{"compound": "zinc blende indium mononitride", "experiment": "InN (wurtzite, P63mc): Debye temperature 660 K (calorimetric, calorimetry)", "method": "PBEsol", "remark": "doubtful", "polycrystalline P-wave velocity [km/s]": 5.414, "v_t (polycrystal) [km/s]": 2.666, "Debye temperature Θ_D from the average sound velocity [K]": 357.9}
{"compound": "cubic ordered CsBr₀.₇₅Cl₀.₂₅", "space_group": "Im3̄m", "method": "PBEsol", "polycrystalline P-wave velocity [km/s]": 2.560, "v_t (polycrystal) [km/s]": 1.476, "Debye temperature Θ_D from the average sound velocity [K]": 146.1}
{"compound": "monoclinic Al₆AsP₃Sb₂", "space_group": "C2", "method": "PET-OMat-S (machine-learned potential)", "polycrystalline P-wave velocity [km/s]": 5.920, "v_t (polycrystal) [km/s]": 3.337, "Debye temperature Θ_D from the average sound velocity [K]": 382.4}
{"compound": "Sr4TeS3", "space_group": "Pm-3m", "method": "PBEsol", "polycrystalline P-wave velocity [km/s]": 4.607, "v_t (polycrystal) [km/s]": 2.711, "Debye temperature Θ_D from the average sound velocity [K]": 290.5}
{"compound": "monoclinic Al₃In₅Ga₂As₄Sb₆", "space_group": "Pm", "method": "PET-MAD-S 1.6 (machine-learned potential)", "polycrystalline P-wave velocity [km/s]": 4.073, "v_t (polycrystal) [km/s]": 2.242, "Debye temperature Θ_D from the average sound velocity [K]": 241.2}
{"compound": "zinc-blende GaSb", "space_group": "F-43m", "experiment": "longitudinal speed of sound 4.26 km/s (298 K), transverse speed of sound 2.52 km/s, Debye temperature 267 K", "method": "LDA", "polycrystalline P-wave velocity [km/s]": 4.119, "v_t (polycrystal) [km/s]": 2.365, "Debye temperature Θ_D from the average sound velocity [K]": 257.1}
{"compound": "cubic Na₄MoWO₈", "space_group": "F4̄3m", "method": "PBEsol", "polycrystalline P-wave velocity [km/s]": 4.660, "v_t (polycrystal) [km/s]": 2.618, "Debye temperature Θ_D from the average sound velocity [K]": 364.7}
{"compound": "monoclinic In₂Ga₂AlP₂As₃", "space_group": "Cm", "method": "PET-OMAD-S (machine-learned potential)", "polycrystalline P-wave velocity [km/s]": 4.760, "v_t (polycrystal) [km/s]": 2.607, "Debye temperature Θ_D from the average sound velocity [K]": 301.2}
{"compound": "Y2InGaAl2N6", "space_group": "P1", "method": "PBE", "polycrystalline P-wave velocity [km/s]": 6.688, "v_t (polycrystal) [km/s]": 3.422, "Debye temperature Θ_D from the average sound velocity [K]": 475.4}
{"compound": "triclinic Cd₄Zn₂Te₅S", "space_group": "P1", "method": "PBEsol", "polycrystalline P-wave velocity [km/s]": 3.484, "v_t (polycrystal) [km/s]": 1.741, "Debye temperature Θ_D from the average sound velocity [K]": 186.9}
{"compound": "ScInAl2O6", "space_group": "R3", "method": "PBE", "polycrystalline P-wave velocity [km/s]": 7.757, "v_t (polycrystal) [km/s]": 4.367, "Debye temperature Θ_D from the average sound velocity [K]": 664.9}
{"compound": "Si4Ge3C", "space_group": "P-43m", "method": "GFN1-xTB (tight binding)", "polycrystalline P-wave velocity [km/s]": 6.658, "v_t (polycrystal) [km/s]": 3.573, "Debye temperature Θ_D from the average sound velocity [K]": 441.4}
{"compound": "trigonal Mg₃Zn₂CdS₃Se₃", "space_group": "P31m", "method": "PBEsol", "polycrystalline P-wave velocity [km/s]": 4.697, "v_t (polycrystal) [km/s]": 2.242, "Debye temperature Θ_D from the average sound velocity [K]": 262.4}
{"compound": "altaite (lead monotelluride)", "experiment": "longitudinal speed of sound 2900 m/s (NaCl type), transverse speed of sound 1610 m/s (300 K, ultrasonic pulse-echo), Debye temperature 125 K (cubic, single crystal)", "method": "rev-vdW-DF2", "polycrystalline P-wave velocity [km/s]": 3.069, "v_t (polycrystal) [km/s]": 1.789, "Debye temperature Θ_D from the average sound velocity [K]": 178.9}
{"compound": "monoclinic MgCd₂Zn₃O₆", "space_group": "Cm", "method": "PBEsol", "polycrystalline P-wave velocity [km/s]": 5.330, "v_t (polycrystal) [km/s]": 2.278, "Debye temperature Θ_D from the average sound velocity [K]": 325.1}
{"compound": "MgZnSi2As4", "space_group": "I-4", "method": "PBEsol", "polycrystalline P-wave velocity [km/s]": 5.252, "v_t (polycrystal) [km/s]": 2.869, "Debye temperature Θ_D from the average sound velocity [K]": 337.9}